Calculations on Mo1 S3 Se1 W1 (space group P3m1) with HSE06+SOC yield an undoped electrical conductivity over relaxation time at 600 K of 0.00014 ×10¹⁸ per Ω m s and an undoped electrical conductivity over relaxation time at 900 K of 0.0074 ×10¹⁸ per Ω m s.
With r²SCAN+SOC, we obtain for Se1 Si1 (space group Cmc21) (remark: The undoped crystal's own electrons and holes change the coefficient by 10 μV/K or more up to 10¹⁸ per cm³ at 600 K and up to 10¹⁹ at 900 K, and the second set's often at heavier doping and lower temperature too. Those values, of which some even have their sign reversed, hang on the gap, and on giving electrons and holes the same relaxation time. r2SCAN usually makes a gap too narrow. HSE06 gives these bands a gap of 1.01 eV) a relaxation-time-normalized electrical conductivity of the undoped crystal parallel to the c axis at 300 K of 2.9e-05 ×10¹⁸ per Ω m s, a relaxation-time-normalized electrical conductivity of the undoped crystal parallel to the c axis at 600 K of 0.033 ×10¹⁸ per Ω m s and a relaxation-time-normalized electrical conductivity of the undoped crystal parallel to the c axis at 900 K of 0.45 ×10¹⁸ per Ω m s.